[optB86b-vdW] ordered Mg0.75Zn0.25Se [Amm2] (remark: doubtful: it includes the strain energy of another functional's geometry): heat of formation = -1.12 eV per atom
[HSE06] V2In [I4/mmm]: bulk modulus B_0 = 150 GPa
[r²SCAN] SrRu2P2 [Fmmm]: a = 5.703 Å, b lattice parameter = 5.702 Å, lattice constant c = 11.32 Å, density = 6.346 g/cc, average nearest-neighbor distance = 2.512 Å, mean nearest-neighbour (NN) distance of strontium for a coordination number of 22 = 3.564 Å
[r²SCAN] BeGaAlTe4 [I-4], +0.8% biaxial strain in the (001) plane: energy relative to the unstrained structure = 0.758 meV atom⁻¹, mean biaxial stress (tension positive) = 0.514 GPa
[PBEsol] YC6 [R-3m], on the lattice of CaC6: near-Fermi-level density of states (DOS, window half-width ≈ 0.2 eV) = 0.229 states/eV per atom
[LDA] laitakarite (Bi4Se2S), at 3 GPa: V/N = 26.8 Å^3/atom
[PET-OMat-S (machine-learned potential)] Ti2AlSn [I-4m2]: V/N = 17.9 Å^3/atom
[r²SCAN] Ba2SeH2 [I4/mmm], +0.5% biaxial strain in the (100) plane: energy relative to the unstrained structure = 0.318 meV atom⁻¹, mean biaxial stress (tension positive) = 0.416 GPa
[HSE12] HfRhPdAg [Pmmm]: softest optical mode frequency at q = 0 (negative if unstable) = 99.57 cm⁻¹
[HSE06] VMoIrCu [Pmmm]: V/N = 13.4 Å^3/atom
[HSE06] ordered K0.25Rb0.75TlS [P3m1]: computed energy gap = 2.18 eV
[PBEsol] ordered Mg0.5Cd0.25Hg0.25Se [Pm]: computed minimum direct band gap = 0.856 eV
[HSE06] Rh2CuAl [P4/mmm] (remark: without LO-TO splitting): highest Γ-point phonon frequency = 303 cm⁻¹
[r²SCAN] Pd2In3 [P-3m1], -1.2% uniaxial strain along [0001] (remark: doubtful: the k-mesh, or the interpolation on it, may be too coarse): a = 4.568 Å, lattice constant c = 5.507 Å, shortest In–neighbor distance in the first coordination shell = 2.729 Å; vs experiment: unstrained Pd2In3 (D5_13, P-3m1): a = 4.535, c = 5.512 Å
[PET-OMat-S (machine-learned potential)] Al7PAs5Sb [R3m]: bulk modulus B_0 = 65 GPa
[PBEsol] AgPbBr3 [Pm], +2.4% biaxial strain in the (001) plane, other dimensions held: ε_∞ (isotropic average) = 4.478, orientationally averaged refractive index in the long-wavelength limit = 2.116
[SCAN] Nb6SnIr [Pm-3]: V/N = 17.6 Å^3/atom
[LDA] HfTa3Nb2C3 [P3m1]: heat of formation = -0.62 eV per atom
[HSE03] AgGa2Al5 [Fmmm]: V/N = 16.8 Å^3/atom
[DSH] SiSH2 [Cm]: computed minimum direct band gap = 3.824 eV
[SevenNet-0 (machine-learned potential)] ScAl2N3 [I-4m2], +2% uniaxial strain along [001]: V/N = 11.9 Å^3/atom
[r²SCAN] BaSb2O6 [P4/mmm]: density = 6.293 g/cc, average nearest-neighbor distance = 2.058 Å, a = 3.948 Å, lattice constant c = 8.075 Å, mean Sb-site bond distance (CN = 6) = 1.997 Å
[r²SCAN] BaRh2GaAs [I4mm], +1% biaxial strain in the (100) plane, other dimensions held: average nearest-neighbor distance = 2.637 Å, shortest Rh–neighbor distance in the first coordination shell = 2.423 Å, first-shell Rh bond distance (max.) = 2.465 Å
[rVV10] PTeS2 [P1]: density = 3.173 g/cc, average nearest-neighbor distance = 2.242 Å, a = 4.762 Å, b lattice parameter = 6.078 Å, lattice constant c = 8.803 Å, mean P-site bond distance (CN = 3) = 2.180 Å